Calculated properties

We ran DFT-r2SCAN on Ti4Co7Ge6 in Im-3m and found that its mean αL (100 K) is 5.6 ppm/K, its mean αL (200 K) is 9.1 ppm/K, its mean αL (300 K) is 10.2 ppm/K, its mean αL (400 K) is 10.5 ppm/K, its mean αL (500 K) is 10.7 ppm/K and its mean αL (700 K) is 10.9 ppm/K.
We ran r²SCAN+rVV10 on 2H-MoTe2 in P63/mmc and found that its mean αL (1000 K) is 8.8 ppm/K and its mean αL (1300 K) is 8.8 ppm/K.
We ran DFT-r2SCAN on Hf3GeO8 in P-43m and found that its mean αL (100 K) is 2.7 ppm/K, its mean αL (200 K) is 4.9 ppm/K, its mean αL (300 K) is 6.1 ppm/K, its mean αL (400 K) is 6.8 ppm/K, its mean αL (500 K) is 7.2 ppm/K and its mean αL (700 K) is 7.6 ppm/K.
When CuAlSeS in Cc is calculated with DFT-r2SCAN, the mean αL (100 K) is 4.1 ppm/K, the mean αL (200 K) is 7.4 ppm/K, the mean αL (300 K) is 8.7 ppm/K, the mean αL (400 K) is 9.2 ppm/K, the mean αL (500 K) is 9.4 ppm/K and the mean αL (700 K) is 9.7 ppm/K.
We ran DFT-r2SCAN on pseudobrookite-type MgTi2O5 and found that its mean αL (1300 K) is 9.4 ppm/K.
When α-quartz SiO2 in P3221 is calculated with DFT-r2SCAN, the mean αL (100 K) is 4.0 ppm/K, the mean αL (200 K) is 6.5 ppm/K, the mean αL (300 K) is 8.1 ppm/K, the mean αL (400 K) is 9.1 ppm/K, the mean αL (500 K) is 9.7 ppm/K and the mean αL (700 K) is 10.3 ppm/K. In experiments on SiO2 (P3221), the linear thermal expansion coefficient is 14 10⁻⁶/K (quartz, quartz sand).
We ran DFT-r2SCAN on YPt2B in P6222 and found that its mean αL (100 K) is 5.3 ppm/K, its mean αL (200 K) is 6.8 ppm/K, its mean αL (300 K) is 7.5 ppm/K, its mean αL (400 K) is 7.9 ppm/K, its mean αL (500 K) is 8.1 ppm/K and its mean αL (700 K) is 8.3 ppm/K.
When Ca3BN3 in P4/mmm is calculated with DFT-r2SCAN, the mean αL (100 K) is 5.8 ppm/K, the mean αL (200 K) is 10.4 ppm/K, the mean αL (300 K) is 12.1 ppm/K, the mean αL (400 K) is 12.8 ppm/K, the mean αL (500 K) is 13.2 ppm/K and the mean αL (700 K) is 13.6 ppm/K.
We ran DFT-r2SCAN on CrB-type VB in Cmcm and found that its mean αL (100 K) is 1.1 ppm/K, its mean αL (200 K) is 3.6 ppm/K, its mean αL (300 K) is 5.2 ppm/K, its mean αL (400 K) is 6.1 ppm/K, its mean αL (500 K) is 6.6 ppm/K and its mean αL (700 K) is 7.2 ppm/K.
We ran r²SCAN+U on Ni2Mo3O8 in P63mc and found that its mean αL (100 K) is 1.1 ppm/K, its mean αL (200 K) is 3.6 ppm/K, its mean αL (300 K) is 5.0 ppm/K, its mean αL (400 K) is 5.8 ppm/K, its mean αL (500 K) is 6.2 ppm/K and its mean αL (700 K) is 6.6 ppm/K.
We ran DFT-r2SCAN on alpha-Zn2SiO4 and found that its mean αL (100 K) is -1.6 ppm/K, its mean αL (200 K) is -0.5 ppm/K, its mean αL (300 K) is 0.6 ppm/K, its mean αL (400 K) is 1.3 ppm/K, its mean αL (500 K) is 1.7 ppm/K and its mean αL (700 K) is 2.2 ppm/K. In the lab, it shows a linear thermal expansion coefficient of 0.8 10⁻⁶/K (willemite, 300 K, average over axes).
We ran DFT-r2SCAN on B-Ta2O5 and found that its mean αL (100 K) is 0.6 ppm/K, its mean αL (200 K) is 2.2 ppm/K, its mean αL (300 K) is 3.3 ppm/K, its mean αL (400 K) is 3.8 ppm/K, its mean αL (500 K) is 4.2 ppm/K and its mean αL (700 K) is 4.5 ppm/K. Measurements on Ta2O5 (phase not stated) find a linear thermal expansion coefficient of 0.55 10⁻⁶/K.
When AlB2-type YB2 is calculated with DFT-r2SCAN, the mean αL (1000 K) is 9.1 ppm/K and the mean αL (1300 K) is 9.2 ppm/K.
We ran DFT-r2SCAN on YCu2Ge2 in I4/mmm and found that its mean αL (100 K) is 10.1 ppm/K, its mean αL (200 K) is 13.4 ppm/K, its mean αL (300 K) is 14.3 ppm/K, its mean αL (400 K) is 14.6 ppm/K, its mean αL (500 K) is 14.8 ppm/K and its mean αL (700 K) is 15.0 ppm/K.
We ran r²SCAN+rVV10 on In4As3P in P-43m and found that its mean αL (100 K) is 1.9 ppm/K, its mean αL (200 K) is 4.2 ppm/K, its mean αL (300 K) is 4.9 ppm/K, its mean αL (400 K) is 5.2 ppm/K, its mean αL (500 K) is 5.3 ppm/K and its mean αL (700 K) is 5.4 ppm/K.
We ran DFT-r2SCAN on Ba2In2O5 in Ima2 and found that its mean αL (100 K) is 5.6 ppm/K, its mean αL (200 K) is 8.5 ppm/K, its mean αL (300 K) is 9.8 ppm/K, its mean αL (400 K) is 10.4 ppm/K, its mean αL (500 K) is 10.8 ppm/K and its mean αL (700 K) is 11.1 ppm/K.
When Ca3Al3SbSi2O14 in P321 is calculated with DFT-r2SCAN, the mean αL (100 K) is 3.8 ppm/K, the mean αL (200 K) is 6.1 ppm/K, the mean αL (300 K) is 7.4 ppm/K, the mean αL (400 K) is 8.2 ppm/K, the mean αL (500 K) is 8.7 ppm/K and the mean αL (700 K) is 9.1 ppm/K.
We ran DFT-r2SCAN on bixbyite Gd2O3 and found that its mean αL (1000 K) is 8.1 ppm/K and its mean αL (1300 K) is 8.1 ppm/K.
We ran DFT-r2SCAN on La3MnAlS7 in P63 and found that its mean αL (100 K) is 6.9 ppm/K, its mean αL (200 K) is 9.9 ppm/K, its mean αL (300 K) is 10.7 ppm/K, its mean αL (400 K) is 11.1 ppm/K, its mean αL (500 K) is 11.3 ppm/K and its mean αL (700 K) is 11.4 ppm/K.
When Y3ScO6 in R-3 is calculated with DFT-r2SCAN, the mean αL (100 K) is 1.9 ppm/K, the mean αL (200 K) is 5.0 ppm/K, the mean αL (300 K) is 6.5 ppm/K, the mean αL (400 K) is 7.2 ppm/K, the mean αL (500 K) is 7.6 ppm/K and the mean αL (700 K) is 7.9 ppm/K.
When InGa7Sb8 in F-43m is calculated with r²SCAN+rVV10, the mean αL (100 K) is 3.6 ppm/K, the mean αL (200 K) is 6.0 ppm/K, the mean αL (300 K) is 6.6 ppm/K, the mean αL (400 K) is 6.9 ppm/K, the mean αL (500 K) is 7.0 ppm/K and the mean αL (700 K) is 7.1 ppm/K.
We ran DFT-r2SCAN on Ti6C2N in P42/mnm and found that its mean αL (1000 K) is 7.3 ppm/K and its mean αL (1300 K) is 7.4 ppm/K.
We ran DFT-r2SCAN on AgZnGaS3 in Cm and found that its mean αL (100 K) is 2.9 ppm/K, its mean αL (200 K) is 6.3 ppm/K, its mean αL (300 K) is 7.5 ppm/K, its mean αL (400 K) is 7.9 ppm/K, its mean αL (500 K) is 8.2 ppm/K and its mean αL (700 K) is 8.4 ppm/K.
We ran r²SCAN+rVV10 on rhombohedral WS2 and found that its mean αL (100 K) is 4.0 ppm/K, its mean αL (200 K) is 6.1 ppm/K, its mean αL (300 K) is 6.9 ppm/K, its mean αL (400 K) is 7.3 ppm/K, its mean αL (500 K) is 7.5 ppm/K and its mean αL (700 K) is 7.7 ppm/K.
We ran DFT-r2SCAN on primitive tetragonal YRh4B4 and found that its mean αL (100 K) is 3.9 ppm/K, its mean αL (200 K) is 6.6 ppm/K, its mean αL (300 K) is 8.0 ppm/K, its mean αL (400 K) is 8.7 ppm/K, its mean αL (500 K) is 9.0 ppm/K and its mean αL (700 K) is 9.4 ppm/K.
When Zr5Al3C in P63/mcm is calculated with DFT-r2SCAN, the mean αL (200 K) is 6.0 ppm/K, the mean αL (300 K) is 6.8 ppm/K, the mean αL (400 K) is 7.2 ppm/K, the mean αL (500 K) is 7.4 ppm/K, the mean αL (700 K) is 7.6 ppm/K and the mean αL (1000 K) is 7.8 ppm/K.
We ran DFT-r2SCAN on cubic Laves phase LaIr2 and found that its mean αL (100 K) is 7.1 ppm/K, its mean αL (200 K) is 8.3 ppm/K, its mean αL (300 K) is 8.6 ppm/K, its mean αL (400 K) is 8.7 ppm/K, its mean αL (500 K) is 8.8 ppm/K and its mean αL (700 K) is 8.9 ppm/K.
When Li3NbO4 in I-43m is calculated with DFT-r2SCAN, the mean αL (100 K) is 6.9 ppm/K, the mean αL (200 K) is 15.7 ppm/K, the mean αL (300 K) is 19.4 ppm/K, the mean αL (400 K) is 21.0 ppm/K, the mean αL (500 K) is 22.0 ppm/K and the mean αL (700 K) is 23.0 ppm/K.
We ran DFT-r2SCAN on Ti4ON3 in Pm-3m and found that its mean αL (1000 K) is 10.3 ppm/K and its mean αL (1300 K) is 10.5 ppm/K.
We ran DFT-r2SCAN on Sr3Al2N4 in Pnna and found that its mean αL (100 K) is 4.9 ppm/K, its mean αL (200 K) is 7.7 ppm/K, its mean αL (300 K) is 9.1 ppm/K, its mean αL (400 K) is 9.9 ppm/K, its mean αL (500 K) is 10.3 ppm/K and its mean αL (700 K) is 10.7 ppm/K.
When LaMn2Ge2 in I4/mmm is calculated with DFT-r2SCAN, the mean αL (100 K) is 9.0 ppm/K, the mean αL (200 K) is 12.1 ppm/K, the mean αL (300 K) is 12.9 ppm/K, the mean αL (400 K) is 13.2 ppm/K, the mean αL (500 K) is 13.3 ppm/K and the mean αL (700 K) is 13.4 ppm/K.
We ran r²SCAN+rVV10 on MoO3-II in P21/m and found that its mean αL (100 K) is 10.9 ppm/K, its mean αL (200 K) is 14.8 ppm/K, its mean αL (300 K) is 16.1 ppm/K and its mean αL (400 K) is 16.6 ppm/K.